α-cristobalite SiO2(101) with 4.9 single silanols per nm², band of the Hf-O stretch of O bonded to Hf and Sn (one mode per cell) at the reacting site after the step Sn-O-H* + HfCl4 → Sn-O-HfCl3* + HCl (earlier: SnCl4 binds at O-H and loses Cl as HCl, then H2O replaces the grafted group's Cl with OH, releasing HCl (three times)), 1.6 nm² cell
functional: rev-vdW-DF2
remark: the product may have lower forms
d_avg of the bonds involved in the stretching mode: 1.992 angstrom

rhombohedral lanthanum aluminate, substitutional N impurity at the O site complexed with a substitutional N impurity at the O site (NO–NO), charge +4, C1 symmetry, local vibrational mode: the only one, mainly a stretch of N-N
functional: RPBE at r2SCAN's lattice
remark: its lab check passed, but had no case like this; the structure may be metastable in r2SCAN
harmonic wavenumber: 2147 1/cm

single nitrogen atom supported on bare α-Al₂O₃(0001)
functional: r2SCAN+rVV10
remark: not checked against measurements
atomic adsorption energy with respect to the isolated atom (negative means binding): -0.989 eV

amorphous HfO2 with 6.7 OH per nm², band of the O-H stretch of OH bonded to Hf (one mode per cell) at the reacting site before the step O-H* + SiMe3(NMe2) → O-SiMe3* + HNMe2, 1.2 nm² cell
functional: r2SCAN+rVV10
remark: one small patch, and a learned potential made the glass
d_avg of the bonds involved in the stretching mode: 0.959 angstrom
Cartesian spring constant between the bonded atoms along the internuclear axis: 50.8 eV/Å²

monoclinic zirconia, substitutional C impurity at the O site complexed with a substitutional Hf impurity at the Zr site (CO–HfZr), charge +3, spin 1/2, on the O site with 3 Zr at a mean 2.09 Å, about C1 symmetry, nucleus: O with 4 Zr at 2.10 to 2.32 Å, 4.22 Å from the atom with the most spin
functional: r2SCAN on HSE06 geometries
¹⁷O quadrupolar coupling constant CQ: 0.72 MHz
local spin population from Voronoi analysis: 0.016 electrons

bare TiN(100), reaction AlMe2* → AlMe* + Me* (further dissociation; following AlMe3 → AlMe2* + Me*; the grafted Al is bonded to one N of the surface), 1.16 nm² cell
functional: RPBE//r2SCAN+rVV10
remark: not checked against measurements; its electronic state is in doubt; the saddle may be that of another motion
activation barrier: 1.34 eV
reverse barrier: 0.35 eV

Si(100)-(2×1) surface with all dimers doubly occupied by Br (one per dimer atom), one impact of a neutral 50 eV Ar atom, incident at 55° from the normal, on a line that passes 1.80 Å from Br 2.1 Å above the top and 1.84 Å from Br 2.1 Å above the top, slab at 0 K, depths below the host's highest atom, negative above it
functional: r2SCAN molecular dynamics
remark: one trajectory, not a mean
lattice kinetic energy of the slab at time 0.8 fs: 0.00 eV
lattice kinetic energy of the slab at time 5 fs: 0.00 eV
lattice kinetic energy of the slab at time 9.2 fs: 0.00 eV
lattice kinetic energy of the slab at time 13.4 fs: 0.00 eV
lattice kinetic energy of the slab at time 17.6 fs: 0.00 eV
lattice kinetic energy of the slab at time 21.8 fs: 0.00 eV

NbB₂ (niobium diboride) (P6/mmm, #191), Inᵢ migration
functional: optB86b-vdW on r2SCAN geometries
remark: not checked against measurements
Em in the (001) plane: 2.45 eV
upper bound on the migration barrier for three-dimensional diffusion: 4.52 eV
highest saddle-point energy along the In diffusion path relative to bulk In: 14.39 eV
energy of the true interstitial relative to the lowest-energy configuration, in which it occupies a host site: 1.88 eV
direct interstitial hopping barrier (no intermediate substitutional configuration): 2.63 eV

amorphous ternary oxide containing gallium and zinc in a mole ratio of 2 to 1, O atom (neighbours Ga at 1.87 Å (which has 3 O), Ga at 1.88 Å (5 O), Ga at 1.98 Å (5 O); 3.06 Å from the defect) at an O vacancy (charge 0; the missing O was bonded to 3 Ga; nearest metals Ga at 1.4 Å, Ga at 1.6 Å, Ga at 2.0 Å, Zn at 3.4 Å and Ga at 3.5 Å), 1 eV broadening, energy scale calibrated to ZnO's measured peak
functional: LAK with a full core hole on r2SCAN geometries
remark: not checked against measurements; a learned potential made the glass
peak absorption cross section at the oxygen K edge (1st peak out of 5): 0.75 Mb
maximum cross-section σ_max of O K-edge absorption peak 2 of 5: 0.72 Mb
O K-edge NEXAFS cross section at the 3rd of 5 maxima: 0.91 Mb
O K-edge XAS intensity at the top of peak 4 of 5 (as a cross section): 0.71 Mb
O K-edge XAS intensity at the top of peak 5 of 5 (as a cross section): 0.40 Mb

otherwise H-covered cubic SiC(001)-2×1 (3C polytype), reaction NH2* → NH* + H* (decomposition of an adsorbed fragment; the group's H moves to a surface Si atom that is bonded to its site) at the two atoms of one dimer (Si-NH2 and bare Si), 1.52 nm² cell
functional: r2SCAN+rVV10
remark: the reference surface relaxed to a lower form
zero-point energy difference between transition state and initial state: -0.23 eV

RuO₄ adsorbed on the clean Ni(111) surface, coverage 1.20 per nm², intact
functional: r2SCAN+rVV10
remark: this method missed its lab check
adsorption energy, negative when adsorption is favourable: -4.76 eV

Ga_Hf near the a-HfO₂/a-InGa₃Zn₂O₈ interface, 0.8 Å into the amorphous HfO2 from interface 2, at a site bonded to 6 O
functional: HISS
remark: one site in one model; a metastable level in HSE06; the same calculation in HSE06 missed its lab check
trap energy ET − EV for the 0/-1 transition, with respect to the a-InGa₃Zn₂O₈ valence band: 1.13 eV